Simulation summary

A surface Al atom (bonded to 3 N, and to N of the adsorbate; level with the adsorbate-free surface's top heavy atom; one of 2 alike) beside reacted SiMe2(NMe2)2 (split into C4H12NSi (on Al and N) and C2H6N (on Al)) on pristine AlN (10-10) facet (1.08 nm⁻² coverage) was studied in r2SCAN ΔSCF on r2SCAN+rVV10 geometries (remark: its lab check passed, but had no case like this; other products may be lower), where its core-level Al 2p3/2 binding-energy shift (relative to the substrate's own line) equals 0.11 eV, its initial-state part of the Al 2p3/2 shift (relative to the substrate's own line) equals -0.01 eV and its final-state (screening) part of the Al 2p3/2 shift (relative to the substrate's own line) equals 0.12 eV. Within transition-state theory on HSE06-D3(BJ)//r2SCAN+rVV10, H2 adsorbed on a full inhibitor layer of benzotriazole (bound by benzotriazole + OH* → C6H4N3* + H2O; 2.1 per nm²) on amorphous SiO2 with 4.1 OH per nm² (1.45 nm² cell, gas at 10 Pa) (remark: r2SCAN+rVV10 missed its lab check on layers' densities and losses; one patch of a glass that a learned potential made; the slab has a lower form) is found to have a log10 of the equilibrium fractional coverage by the intact molecule, ignoring reactions (250 °C) of -6.9. the wet-etch step in which aqueous OH⁻ breaks the Ge-Si bond of the SiGe cluster model Ge(SiH3)2(OH)-SiH3 (extra explicit H2O: 3, etchant: 1 mol/L, pathway: direct, no adduct) was studied in r2SCAN-D4/SMD//B3LYP-D4 (remark: this method missed its lab check), where its Gibbs energy of the reactant complex relative to the separated reactants (25 °C) equals 0.8 kJ/mol, its Gibbs energy of the intermediate relative to the separated reactants (with the bond broken and a new group on the center, 25 °C) equals 78.8 kJ/mol, its Gibbs energy of the second transition state relative to the separated reactants (H transfer, 25 °C) equals 74.0 kJ/mol and its Gibbs energy of the product complex relative to the separated reactants (25 °C) equals 5.5 kJ/mol. Within r2SCAN+rVV10//rev-vdW-DF2, Ti(NH3)Br3/TiN(100) with mixed N/Ti termination (remark: the same calculation in rev-vdW-DF2 missed its lab check) is found to have a formation energy (against Ti(s), HBr(g), NH3(g) and H2(g)) of -8.03 eV. Within r2SCAN+rVV10//rev-vdW-DF2, Al(CH3)2Cl/IrAl(110) with mixed Al/Ir termination (remark: the same calculation in rev-vdW-DF2 missed its lab check) is found to have an adsorption energy (negative if bound) of -2.20 eV and a formation energy (against Al(s), CH4(g), HCl(g) and H2(g)) of -1.98 eV. a single Cu adatom on Ru(0001) with 0.25 ML Zr substituted into the top layer was studied in PBEsol (remark: not checked against measurements; the added element's arrangement is assumed), where its hopping diffusion barrier in the easiest direction equals 0.696 eV. dissociative electron ionisation of an isolated RuBr2(CO)3 molecule giving neutral RuBr(CO)3, Br⁺ and 2 outgoing electrons was studied in r2SCAN-D4//ωB97X-D3(BJ) (remark: not checked against measurements), where its thermochemical threshold energy at 0 K equals 14.52 eV. The reaction O-H* + HfCl4 → O-HfCl3* + HCl at a full inhibitor layer of (dimethylamino)trimethylsilane (bound by SiMe3(NMe2) + H* → SiC3H9* + C2H7N; 2.7 per nm²) on a-Al2O3 with a surface OH coverage of 7.2 per nm² (1.11 nm² supercell) was studied in r2SCAN+rVV10 (remark: one patch of a glass that a learned potential made; the slab has a lower form), where its reacting H-Cl distance at the transition state equals 1.36 Å, its reacting Hf-O distance at the transition state equals 2.16 Å, its reacting O-H distance at the transition state equals 1.63 Å and its reacting Hf-Cl distance at the transition state equals 2.97 Å. The reaction Zn* + 2 F* + pyridine(g) → Zn vacancy + ZnF2(py)(g) (py = pyridine) at a top Zn atom (originally bonded to 4 F and 1 O) on (10-10) surface of fluorinated wurtzite-type ZnO, 11.9 F atoms/nm² (1.34 nm² surface cell) was studied in rev-vdW-DF2//r2SCAN+rVV10 (remark: not checked against measurements; the surface is metastable, as it has a lower form), where its overall reaction energy per atom removed equals 1.18 eV. Within r2SCAN + T-matrix and Boltzmann transport, the Ba_Ga defect in GaAs (q = -1, Ba relaxed off-site, no electron–phonon scattering) (remark: this method missed its lab check on dopants that give free carriers; the defect's scattering is probably a little low; rough, as an atom is too loosely held to be harmonic) is found to have a threshold defect concentration (lowering the lattice thermal conductivity at 300 K by 10%) of 2.6e+18 cm⁻³ and a threshold defect concentration (lowering the lattice thermal conductivity at 300 K by 50%) of 4.1e+19 cm⁻³. Within HSE06, hexagonal ZnBaGe (P63/mmc) (r²SCAN geometry) is found to have a product ρλ of resistivity and mean free path (constant mean free path, along a) of 79.8 ×10⁻¹⁶ Ω m², a product ρλ of resistivity and mean free path (constant mean free path, along c) of 181 ×10⁻¹⁶ Ω m² and a product ρλ of resistivity and mean free path (constant mean free path, from the conductivity's mean over directions) of 98.2 ×10⁻¹⁶ Ω m². Within PBEsol, an isolated Cu adatom on Cu(111) with 0.25 ML of Pb substituted into the surface layer (remark: not checked against measurements; the added element's arrangement is assumed) is found to have a hopping diffusion barrier in the easiest direction of 0.516 eV and a barrier for exchange with a surface atom of 0.991 eV. the aqueous conversion of [Zn(C6H5O7)(OH)(H2O)]²⁻ (trigonal bipyramidal, singlet, ligand bound by 1 alcohol OH and 2 carboxyl O, protonated at coordinated alcohol O) to [Zn(C6H5O7)(OH)]²⁻ (tetrahedral, singlet, ligand bound by 1 alcohol OH and 2 carboxyl O, protonated at coordinated alcohol O) (balanced by liquid water; ligand, in any protonation state: citrate) was studied in ωB97M-V/SMD//B3LYP-D4 with 12 explicit outer waters and a learned potential's vibrations (remark: not checked against measurements; unsure by about 10 kJ/mol), where its standard Gibbs energy change at 25 °C equals 21.0 kJ/mol. Within HSE06, the Ge_Zr defect in monoclinic ZrO2 (M_tot = 1 μ_B at q = +1, M_tot = 0 μ_B at q = 0) is found to have a mass-weighted displacement ΔQ between the charge states (+1/0) of 2.39 amu^½ Å and a largest displacement of an atom between the charge states (+1/0) of 0.12 Å. Within transition-state theory on r2SCAN+rVV10, the etch step (*N)2(*NH)Si(CH3) + H2O(g) → (*N)2Si(CH3)(OH)···*NH2 (H2O adding across the Si-N back bond (to *NH)) on β-Si3N4(0001) surface with 6.0 NH2 groups and 6.0 NH groups per nm² (1.50 nm² surface cell) (remark: this method missed its lab check on barriers) is found to have a log10 of the rate of crossing the barrier in s⁻¹ (from the gas at 1 Torr, per free site, 25 °C) of -24.9, a log10 of the rate of crossing the barrier in s⁻¹ (from the gas at 1 Torr, per free site, 250 °C) of -13.6, a log10 of the rate of crossing the barrier in s⁻¹ (from the gas at 1 Torr, per free site, 600 °C) of -7.4, a log10 of the rate constant of crossing the barrier in s⁻¹ (from the adsorbed state, 25 °C) of -22.7, a log10 of the rate constant of crossing the barrier in s⁻¹ (from the adsorbed state, 250 °C) of -7.8 and a log10 of the rate constant of crossing the barrier in s⁻¹ (from the adsorbed state, 600 °C) of 0.1. an extra Na atom in porous organosilicate glass (SiCOH) with two methyl groups to three Si (Fermi level at mid-gap) was studied in PBEsol on r2SCAN geometries (remark: not checked against measurements; the glass is a bond-switching model), where its most stable charge state equals 1 e. Within CCSD(T)//ωB97X-D3(BJ), the gas-phase bond fission of AlClBr yielding AlCl + Br (remark: not checked against measurements) is found to have a bond dissociation energy at 0 K of 2.27 eV. Within LAK on r2SCAN geometries, a Zn atom (bonded to 4 O at 1.89 to 2.03 Å) (the lower in coupling of 2 such) in amorphous In-Ga-Zn oxide (In:Ga:Zn = 1:3:6) (defect-free, quenched sample 3) (remark: such values missed their lab check; a learned potential made the glass) is found to have a quadrupole coupling C_Q of ⁶⁷Zn of -22.3 MHz. Within r2SCAN+rVV10, AlMe2(OiPr) adsorbed on bare Ni(111) (undissociated, 1.20 molecules/nm²) (remark: at best metastable, as a reacted form is lower in r2SCAN+rVV10) is found to have a deformation energy of the surface of 0.30 eV, a deformation energy of the adsorbate of 2.23 eV, an interaction energy of the deformed adsorbate and surface of -4.33 eV and a nonlocal dispersion term of the adsorption energy of -0.74 eV. the gas-phase protolysis HfCl4 + CH3OH → Hf(CH3O)Cl3 + HCl was studied in ωB97X-D3(BJ), where its activation entropy at 298 K and 1 bar (from separated reactants, singlet path) equals -150.2 J/(mol K) and its zero-point contribution to the activation enthalpy (from separated reactants, singlet path) equals -8.7 kJ/mol. Within r²SCAN, S on O's site in InGaZnO4 (P2/m) (with its cations ordered, on the O site with 1 Ga + 3 In neighbours at a mean 2.15 Å, net spin 1 μB at charge +1 and 0 μB at charge 0, in a metastable form at charge +1) (remark: one charge is never the lowest (negative U); one charge would lose its carrier to a band; from an extrapolated curve; such barriers missed their lab check, and real ones can be far lower) is found to have a Marcus capture barrier (electron capture at charge +1) of 1.66 eV and a Marcus capture barrier (hole capture at charge 0) of 0.16 eV. Within r2SCAN-D4/SMD//B3LYP-D4, H3O⁺-promoted acid hydrolysis of the Si–N bond at the Si(NH2)2-NH unit of the silicon nitride model ring Si(NH2)2NH(SiH2NH)2 in water (3 additional explicit H₂O, etchant at 1 mol L⁻¹, associative reaction path) (remark: this method missed its lab check) is found to have a Gibbs energy of the reactant complex relative to the separated reactants (25 °C) of -22.8 kJ/mol, a Gibbs energy of the first transition state relative to the separated reactants (Si-O forms, 25 °C) of 6.7 kJ/mol, a Gibbs energy of the first intermediate relative to the separated reactants (adduct, 25 °C) of -9.1 kJ/mol, a Gibbs energy of the second transition state relative to the separated reactants (2 H transfers, 25 °C) of 1.3 kJ/mol, a Gibbs energy of the second intermediate relative to the separated reactants (adduct, 25 °C) of -17.1 kJ/mol and a Gibbs energy of the third transition state relative to the separated reactants (2 H transfers, 25 °C) of 0.0 kJ/mol. a pair of neutral Be and Nb atoms in vacuum (lowest state found, referenced to the free atoms) was studied in scalar-relativistic CCSD(T) (remark: not checked against measurements), where its interaction energy (0.1 Å apart) equals 11191.4 eV, its interaction energy (0.125 Å apart) equals 7714.3 eV, its interaction energy (0.15 Å apart) equals 5573.5 eV, its interaction energy (0.2 Å apart) equals 3246.0 eV, its interaction energy (0.25 Å apart) equals 2108.0 eV and its interaction energy (0.3 Å apart) equals 1446.9 eV. Within RPBE + dilute-defect thermodynamics with r2SCAN vibrations, Al vacancy in Al3Li (Pm-3m) (remark: the same calculation in r2SCAN missed its lab check on diffusion in compounds) is found to have a log10 of the equilibrium concentration per lattice site at 400 °C (stoichiometric crystal) of -6.6, a log10 of the equilibrium concentration per lattice site at 400 °C (0.2 at.% excess Al) of -6.6 and a log10 of the equilibrium concentration per lattice site at 400 °C (0.2 at.% excess Li) of -6.6.